Relaxed structures from a DFT study of OH2 on S's site in free-standing monolayer 2H-MoS2

They can include metastable forms and reference structures, such as a clean host or a free molecule. Learned potentials proposed many of the starting structures, and made any amorphous part.

A slab (H2Mo36OS71, charge -1, net moment 1 μB), relaxed in rev-vdW-DF2:
110
Lattice="19.0201 0 0 -9.5101 16.4719 0 0 0 19" pbc="T T F"
S 3.249 1.775 7.446
S 1.572 4.673 7.447
S 6.379 1.814 7.499
S 9.528 1.827 7.524
S 12.695 1.834 7.549
S 4.776 4.592 7.478
S 7.952 4.584 7.51
S 11.119 4.587 7.548
S 6.357 7.345 7.51
S 9.533 7.338 7.545
S 3.171 7.367 7.499
S 1.567 10.073 7.537
S 4.758 10.089 7.524
S 7.944 10.087 7.548
S -0.015 12.806 7.548
S 3.16 12.814 7.535
S 6.348 12.827 7.55
S -1.59 15.543 7.536
S 1.579 15.552 7.535
S 4.751 15.558 7.548
S 0.018 1.845 7.594
S 15.88 1.842 7.618
S -1.604 4.484 7.64
S 14.284 4.585 7.588
S -3.168 7.302 7.598
S -0.028 7.314 7.562
S 12.697 7.331 7.58
S -4.758 10.068 7.592
S -1.602 10.059 7.575
S 11.109 10.082 7.58
S -6.359 12.829 7.598
S -3.188 12.805 7.575
S 9.525 12.829 7.589
S -4.777 15.54 7.559
S -8.019 15.592 7.641
S 7.947 15.583 7.619
Mo 4.79 2.746 9.039
Mo 1.725 2.825 8.958
Mo 3.184 5.524 9.039
Mo 3.163 0.025 9.117
Mo 6.342 0.004 9.097
Mo 9.504 -0.001 9.098
Mo 7.938 2.749 9.077
Mo 11.096 2.744 9.105
Mo 14.243 2.756 9.145
Mo 0.014 5.475 9.12
Mo 6.353 5.502 9.06
Mo 9.516 5.497 9.099
Mo 12.685 5.496 9.141
Mo -1.585 8.233 9.149
Mo 1.586 8.24 9.098
Mo 7.931 8.243 9.1
Mo 11.101 8.243 9.136
Mo 4.761 8.25 9.077
Mo -0.006 10.983 9.122
Mo 3.164 10.982 9.098
Mo 6.337 10.988 9.106
Mo 9.514 10.988 9.142
Mo -4.76 13.734 9.148
Mo -1.589 13.726 9.121
Mo 1.575 13.724 9.106
Mo 4.741 13.722 9.112
Mo 7.92 13.708 9.146
Mo 3.156 16.467 9.112
Mo 6.304 16.454 9.149
Mo 18.938 0.1 9.235
Mo 17.476 2.631 9.234
Mo 15.849 5.485 9.18
Mo -4.746 8.237 9.161
Mo -6.338 10.994 9.161
Mo -3.172 10.984 9.151
Mo 11.086 13.734 9.18
H 0.868 2.309 10.276
S 6.345 1.849 10.64
S 3.19 1.883 10.612
S 1.638 4.567 10.612
S 4.763 4.584 10.605
S 7.917 4.579 10.644
S 3.186 7.319 10.641
S 6.336 7.317 10.644
S 9.502 1.833 10.661
S 12.651 1.82 10.688
S 15.753 1.799 10.74
S -1.54 4.527 10.726
S 11.081 4.573 10.682
S 14.25 4.575 10.726
S -3.158 7.323 10.735
S 0.024 7.308 10.686
S 9.5 7.318 10.678
S 12.674 7.322 10.714
S -4.751 10.072 10.727
S -1.574 10.07 10.709
S 1.59 10.061 10.674
S 4.75 10.062 10.661
S 7.913 10.06 10.683
S 11.09 10.066 10.714
S -6.335 12.827 10.735
S -3.165 12.824 10.709
S 0 12.815 10.685
S 3.155 12.803 10.673
S 6.314 12.797 10.689
S 9.499 12.804 10.726
S 4.715 15.537 10.696
S 7.847 15.495 10.742
S -7.947 15.627 10.726
S -4.756 15.589 10.685
S -1.59 15.569 10.673
S 1.567 15.554 10.673
O -0.51 1.544 10.821
H 17.938 1.217 11.554

A slab (H2Mo36OS71, charge -2), relaxed in rev-vdW-DF2:
110
Lattice="19.0201 0 0 -9.5101 16.4719 0 0 0 19" pbc="T T F"
S 3.251 1.762 7.408
S 4.773 4.586 7.445
S 1.567 4.68 7.408
S 6.378 1.806 7.473
S 9.531 1.821 7.502
S 12.699 1.828 7.528
S 0.041 1.854 7.474
S 7.95 4.578 7.485
S 11.119 4.582 7.528
S -0.035 7.311 7.533
S 6.355 7.341 7.485
S 9.533 7.334 7.524
S 3.168 7.366 7.472
S 1.566 10.072 7.513
S 4.757 10.089 7.502
S 7.943 10.083 7.528
S -0.014 12.804 7.527
S 3.164 12.815 7.517
S 6.348 12.829 7.527
S -4.781 15.531 7.534
S -1.59 15.537 7.514
S 1.585 15.55 7.517
S 4.767 15.564 7.538
S 15.901 1.85 7.624
S -1.616 4.446 7.642
S 14.279 4.587 7.57
S -3.168 7.302 7.572
S 12.7 7.332 7.561
S -4.754 10.066 7.571
S -1.602 10.056 7.555
S 11.115 10.077 7.561
S -6.355 12.822 7.572
S -3.187 12.802 7.555
S 9.527 12.818 7.57
S -8.052 15.594 7.642
S 7.967 15.591 7.624
Mo 1.712 2.82 8.9
Mo 4.783 2.74 9.007
Mo 3.18 5.518 9.006
Mo 6.348 5.495 9.032
Mo 3.16 0.02 9.087
Mo 7.935 2.742 9.052
Mo 11.099 2.737 9.085
Mo 14.226 2.768 9.128
Mo 0.013 5.472 9.086
Mo 9.513 5.491 9.076
Mo 12.682 5.497 9.121
Mo -4.74 8.24 9.141
Mo -1.587 8.229 9.127
Mo 1.581 8.236 9.07
Mo 4.758 8.246 9.051
Mo 7.927 8.237 9.076
Mo 11.102 8.24 9.116
Mo -6.329 10.992 9.141
Mo -3.17 10.981 9.131
Mo -0.005 10.98 9.1
Mo 3.162 10.979 9.076
Mo 6.335 10.989 9.084
Mo 9.517 10.979 9.12
Mo -4.762 13.728 9.127
Mo -1.588 13.723 9.1
Mo 1.575 13.721 9.086
Mo 4.744 13.722 9.096
Mo 7.926 13.681 9.127
Mo -3.172 16.469 9.071
Mo -0.006 16.467 9.076
Mo 3.161 16.465 9.096
Mo 6.312 16.455 9.146
Mo -0.099 0.211 9.223
Mo -1.451 2.553 9.223
Mo 15.833 5.498 9.162
Mo 11.093 13.707 9.162
H 0.804 2.302 10.181
S 6.336 1.844 10.611
S 9.5 1.829 10.637
S 3.173 1.88 10.571
S 1.631 4.555 10.571
S 4.755 4.576 10.573
S 7.911 4.573 10.618
S 3.18 7.311 10.611
S 6.331 7.309 10.617
S 1.589 10.055 10.649
S 4.749 10.058 10.637
S -1.593 15.566 10.65
S 12.653 1.817 10.675
S 15.753 1.811 10.732
S -1.54 4.497 10.689
S 11.078 4.57 10.66
S 14.244 4.579 10.706
S -3.155 7.326 10.722
S 0.022 7.298 10.659
S 9.497 7.313 10.654
S 12.675 7.323 10.693
S -4.747 10.071 10.709
S -1.572 10.066 10.687
S 7.911 10.054 10.66
S 11.095 10.061 10.693
S -6.328 12.821 10.722
S -3.164 12.823 10.687
S 0 12.812 10.664
S 3.156 12.8 10.652
S 6.315 12.794 10.675
S 9.502 12.791 10.706
S 4.722 15.537 10.684
S 7.86 15.481 10.731
S -7.971 15.634 10.689
S -4.765 15.587 10.659
S 1.568 15.551 10.652
O -0.522 1.527 10.899
H 17.892 1.177 11.592
